DFT results

Formula, System, Method, Remark, Result
amorphous Ga-Zn oxide (Ga:Zn = 2:1), "Ga atom (bonded to 4 O; 3.91 Å from the defect) at interstitial H (charge -1; as H on metal; nearest metals Ga at 1.6 Å, Ga at 2.1 Å, Ga at 2.9 Å, Zn at 3.1 Å and Zn at 3.2 Å)", DFT (r2SCAN), "such values missed their lab check; a learned potential made the glass; usually not the lowest form at this charge; includes a lasting rearrangement of the glass; the sign means little, as η is near 1", quadrupole coupling C_Q of ⁷¹Ga 9.2 MHz; field-gradient asymmetry η 0.95
amorphous phase of In-Ga-Zn-O with 1:2:1 cation stoichiometry, "Ga atom (bonded to 4 O at 1.80 to 1.90 Å), defect-free quenched configuration #4", HSE06 on r²SCAN geometries, "such values missed their lab check; a learned potential made the glass; the sign means little, as η is near 1", quadrupole coupling C_Q of ⁷¹Ga -19.2 MHz
non-crystalline In-Ga oxide of metal composition In:Ga = 1:5, "Ga atom (bonded to 4 O; 3.67 Å from the defect) at an O vacancy holding one H (charge -1; as H on metal; the missing O was bonded to 1 In and 2 Ga; nearest metals Ga at 1.9 Å, In at 2.0 Å, Ga at 2.4 Å, Ga at 3.4 Å and Ga at 3.6 Å)", DFT (r2SCAN), "such values missed their lab check; a learned potential made the glass; metals trap two of the electrons, and in HSE06 such forms are almost never as stable as charge +1", quadrupole coupling C_Q of ⁷¹Ga -15.1 MHz; field-gradient asymmetry η 0.85
amorphous In-Ga-Zn oxide (In:Ga:Zn = 3:2:1), "Ga atom (bonded to 4 O at 1.81 to 1.94 Å), defect-free, quenched sample 1", HSE06 on r²SCAN geometries, such values missed their lab check; a learned potential made the glass, quadrupole coupling C_Q of ⁷¹Ga -23.5 MHz
amorphous phase of In-Ga-Zn-O with 2:1:1 cation stoichiometry, "Ga atom (bonded to 4 O; 3.86 Å from the defect) at an O vacancy holding one H (charge -1; as H on metal; the missing O was bonded to 3 In and 1 Zn; nearest metals Zn at 1.9 Å, In at 2.2 Å, In at 2.2 Å, In at 2.8 Å and Zn at 3.5 Å)", LAK on r²SCAN geometries, "such values missed their lab check; a learned potential made the glass; it may ionize in a larger cell; metals trap two of the electrons, and in HSE06 such forms are almost never as stable as charge +1", quadrupole coupling C_Q of ⁷¹Ga 12.5 MHz
amorphous phase of In-Ga-Zn-O with 1:3:2 cation stoichiometry, "Ga atom (bonded to 4 O at 1.82 to 1.89 Å) (the highest in coupling of 3 such), defect-free quenched configuration #1", r²SCAN with semicore states, such values missed their lab check; a learned potential made the glass, quadrupole coupling C_Q of ⁷¹Ga 24.4 MHz
amorphous In-Ga oxide (In:Ga = 1:1), "Ga atom (bonded to 4 O; 3.46 Å from the defect) at an O vacancy (charge +2; the missing O was bonded to 2 In and 1 Ga; nearest metals In at 2.2 Å, In at 2.2 Å, Ga at 2.3 Å, Ga at 3.5 Å and Ga at 3.5 Å)", DFT (r2SCAN), such values missed their lab check; a learned potential made the glass, quadrupole coupling C_Q of ⁷¹Ga 17.5 MHz; field-gradient asymmetry η 0.79
reduced-density amorphous InGaZnO4 (ρ = 4.75 g cm⁻³), "Ga atom (bonded to 4 O; 3.99 Å from the defect) at an O vacancy (charge +2; the missing O was bonded to 3 In and 1 Ga; nearest metals In at 2.4 Å, In at 2.6 Å, Ga at 2.7 Å, In at 3.0 Å and Zn at 3.6 Å)", LAK on r²SCAN geometries, such values missed their lab check; a learned potential made the glass; the structure isn't a minimum in HSE06; includes a lasting rearrangement of the glass, quadrupole coupling C_Q of ⁷¹Ga -25.2 MHz
amorphous Ga-Zn oxide (Ga:Zn = 5:1), "Ga atom (bonded to 4 O; to 5 O without the defect; 2.55 Å from the defect) at interstitial H (charge -1; as H on metal; nearest metals Ga at 1.6 Å, Ga at 2.5 Å, Ga at 2.8 Å, Ga at 3.0 Å and Ga at 3.3 Å)", HSE06 on r²SCAN geometries, such values missed their lab check; a learned potential made the glass; usually not the lowest form at this charge, quadrupole coupling C_Q of ⁷¹Ga -28.8 MHz
amorphous phase of In-Ga-Zn-O with 3:1:2 cation stoichiometry, "Ga atom (neighbours O at 1.81, 1.84, 1.86 and 1.87 Å; nearest metal Zn at 3.00 Å; 3.27 Å from the defect) at interstitial H (charge +1; as a hydroxyl; nearest metals In at 2.5 Å, Zn at 2.5 Å, Zn at 2.5 Å, Ga at 2.7 Å and Ga at 3.0 Å)", DFT (r2SCAN), such values missed their lab check; a learned potential made the glass, quadrupole coupling C_Q of ⁷¹Ga -14.7 MHz; field-gradient asymmetry η 0.86
non-crystalline In-Ga oxide of metal composition In:Ga = 1:2, "Ga atom (neighbours O at 1.84, 1.85, 1.86 and 1.88 Å; nearest metal Ga at 2.87 Å; 2.15 Å from the defect) at an O vacancy (charge +2; the missing O was bonded to 4 Ga; nearest metals Ga at 2.1 Å, Ga at 2.1 Å, Ga at 2.1 Å, Ga at 2.2 Å and Ga at 3.3 Å)", LAK on r²SCAN geometries, "such values missed their lab check; a learned potential made the glass; the sign means little, as η is near 1", quadrupole coupling C_Q of ⁷¹Ga -20.2 MHz; field-gradient asymmetry η 0.92
non-crystalline Ga-Zn oxide of metal composition Ga:Zn = 1:1, "Ga atom (bonded to 4 O and 1 H; to 4 O without the defect; 2.03 Å from the defect) at an O vacancy holding one H (charge +1; as H on metal; the missing O was bonded to 2 Ga and 1 Zn; nearest metals Zn at 1.9 Å, Ga at 2.1 Å, Ga at 2.2 Å, Ga at 3.2 Å and Zn at 3.2 Å)", LAK on r²SCAN geometries, such values missed their lab check; a learned potential made the glass, quadrupole coupling C_Q of ⁷¹Ga 21.8 MHz
amorphous phase of In-Ga-Zn-O with 1:1:2 cation stoichiometry, "Ga atom (neighbours O at 1.81, 1.83 and 1.84 Å; H at 1.65 Å; nearest metal Zn at 2.91 Å; 1.65 Å from the defect) at an O vacancy holding one H (charge -1; as H on metal; the missing O was bonded to 1 In, 1 Ga and 2 Zn; nearest metals Zn at 2.0 Å, Ga at 2.0 Å, In at 2.1 Å, Zn at 2.3 Å and Zn at 3.4 Å)", HSE06 on r²SCAN geometries, "such values missed their lab check; a learned potential made the glass; it may ionize in a larger cell; metals trap two of the electrons, and in HSE06 such forms are almost never as stable as charge +1; the sign means little, as η is near 1", quadrupole coupling C_Q of ⁷¹Ga 13.9 MHz; field-gradient asymmetry η 0.99
amorphous phase of In-Ga-Zn-O with 2:3:1 cation stoichiometry, "Ga atom (bonded to 5 O; 2.40 Å from the defect) at an O vacancy holding two H (charge +2; as one H on metal and a hydroxyl; the missing O was bonded to 1 In and 2 Ga; nearest metals Ga at 2.0 Å, In at 2.0 Å, Ga at 2.5 Å, Zn at 3.5 Å and Ga at 3.5 Å)", DFT (r2SCAN), such values missed their lab check; a learned potential made the glass, quadrupole coupling C_Q of ⁷¹Ga -14.5 MHz; field-gradient asymmetry η 0.68
amorphous Ga2O3, "Ga atom (neighbours O at 1.85, 1.85 and 1.92 Å; H at 1.54 Å; nearest metal Ga at 2.97 Å; 1.54 Å from the defect) at interstitial H (charge -1; as H on metal; nearest metals Ga at 1.5 Å, Ga at 2.7 Å, Ga at 2.9 Å, Ga at 3.1 Å and Ga at 3.4 Å)", LAK on r²SCAN geometries, such values missed their lab check; a learned potential made the glass; usually not the lowest form at this charge, quadrupole coupling C_Q of ⁷¹Ga -29.7 MHz; field-gradient asymmetry η 0.66
amorphous phase of In-Ga-Zn-O with 1:4:1 cation stoichiometry, "Ga atom (bonded to 4 O; 3.23 Å from the defect) at interstitial H (charge -1; as H on metal; nearest metals Ga at 1.6 Å, Ga at 2.9 Å, Ga at 3.1 Å, In at 3.2 Å and In at 3.2 Å)", DFT (r2SCAN), "such values missed their lab check; a learned potential made the glass; usually not the lowest form at this charge; includes a lasting rearrangement of the glass; the sign means little, as η is near 1", quadrupole coupling C_Q of ⁷¹Ga -12.1 MHz; field-gradient asymmetry η 0.90